We ran HSE06+D3(BJ) on CdSrAsI (R-3m) (+2% biaxial strain parallel to (0001), zero out-of-plane strain) and found that its computed smallest direct gap is 1.367 eV, its energy relative to the unstrained cell is 6.663 meV/atom and its mean in-plane stress, positive in tension is 1.649 GPa.
We ran B3PW91 on B5N2P2As (I-4m2) (under 5 GPa pressure) and found that its computed smallest direct gap is 1.543 eV.
We ran HSE06 on MnPtCu2 (I4/mmm) and found that its lowest optical phonon at the zone centre (negative if imaginary) is 134.2 cm⁻¹.
When pyrite-type GeN2 (Pa-3) is calculated with r2SCAN, the computed band gap is 3.0 eV.
When Sb6O8S (R-3) is calculated with PBEsol, the mean electron effective mass is 0.76 electron masses.
When Al2Cu5Au (I4/mmm) is calculated with PBEsol, the volume is 13 Å³ per atom.
We ran PBEsol on BSb (P42/mnm) (remark: doubtful) and found that its mean electronic relative permittivity is 10.92 and its long-wavelength refractive index (mean over directions) is 3.304.
We ran HSE06 on Cd3MgS2Se2 (R3m) ((0001) plane strained biaxially by -2%) (remark: without LO-TO splitting) and found that its highest zone-center phonon frequency is 320 cm⁻¹.
We ran PET-OMat-S (machine-learned potential) on AgHfSc4 (P4/mmm) (remark: without LO-TO splitting) and found that its highest zone-center phonon frequency is 186 cm⁻¹.
When InAl2Co6Hf3 (Immm) is calculated with LDA, the density of states within about 0.4 eV of the Fermi level is 0.703 states/eV per atom, the spin polarisation near the Fermi level is 11.82 % and the largest spin moment on one atom is 0.449 μB.
We ran r2SCAN on Mg2Pb2SnS5 (R3m) (at 1 GPa) and found that its change in volume is -1.470 %.
When Ge4MgSSe4 (R3m) is calculated with MACE-MPA-0 (machine-learned potential), the formation energy is -0.4 eV per atom.
We ran PET-MAD-S 1.6 (machine-learned potential) on Ag8SF6 (R-3) and found that its volume is 16 Å³ per atom.
We ran PET-OMat-S (machine-learned potential) on Tl3PS3 (R3m) and found that its formation energy is -0.3 eV per atom.
When CaSrPI (R3m) is calculated with PBEsol, the long-wavelength refractive index (mean over directions) is 2.471.
When ordered Ba0.75Sr0.25O2 (Imm2) is calculated with PBEsol, the volume is 19 Å³ per atom.
We ran evGW@r2SCAN on PdCs2C2 (P-3m1) and found that its computed smallest direct gap is 2.896 eV.
When Zn2SnBe2Se5 (Imm2) is calculated with HSE06, the computed smallest direct gap is 1.307 eV.
When MoCoN2 (P63/mmc) is calculated with r2SCAN, the volume is 10 Å³ per atom.
When GaAlW2S8 (Cm) is calculated with SevenNet-0 (machine-learned potential), the bulk modulus is 69 GPa.
When Al2RhRu2Ti (Cmmm) ([010] axis strained uniaxially by +1.2%) is calculated with HSE06 (remark: without LO-TO splitting), the highest zone-center phonon frequency is 339 cm⁻¹.
We ran HSE06 on PtCu3 (Pm-3m) (+2.4% biaxial strain in the (001) plane) and found that its density of states within about 0.2 eV of the Fermi level is 0.281 states/eV per atom, its mean Fermi velocity is 8.493 10⁵ m/s, its energy relative to the unstrained cell is 5.189 meV/atom and its mean in-plane stress, positive in tension is 2.582 GPa.
We ran HLE16 on CsRbNaAlH6 (F-43m) (-0.5% biaxial strain in the (001) plane) and found that its computed band gap is 3.5 eV.
We ran PET-OMat-S (machine-learned potential) on PdK2Te2 (Immm) and found that its volume is 33 Å³ per atom.
We ran PBEsol on CaNaTeI (R3m) and found that its bulk modulus is 22 GPa.
We ran SevenNet-0 (machine-learned potential) on Nb2LuK3O8 (P-3m1) (remark: without LO-TO splitting) and found that its highest zone-center phonon frequency is 871 cm⁻¹.
We ran HSE06 on Sn4Cs4BrCl11 (Pm) (remark: doubtful) and found that its hole mass (harmonic mean over directions) is 3.754 m_e.
When Ga3CuLa (Fmm2) is calculated with HSE06, the density of states within about 0.4 eV of the Fermi level is 0.265 states/eV per atom.
When ZnSr3O4 (Cmmm) is calculated with MACE-MPA-0 (machine-learned potential), the volume is 16 Å³ per atom.
When Zr2CO (R-3m) ([0001] axis strained uniaxially by -0.5%) is calculated with HSE06, the density of states within about 0.2 eV of the Fermi level is 0.230 states/eV per atom, the mean Fermi velocity is 7.574 10⁵ m/s, the energy relative to the unstrained cell is 0.321 meV/atom and the uniaxial stress, positive in tension is -1.511 GPa.
When RbIF6 (R-3m) is calculated with optB88-vdW, the lowest optical phonon at the zone centre (negative if imaginary) is -78.13 cm⁻¹.
When ZrTl2Br5I (I4mm) (with the lattice vectors of Cs2ZrBr5I) is calculated with GW (G0W0 from PBE), the computed smallest direct gap is 3.962 eV.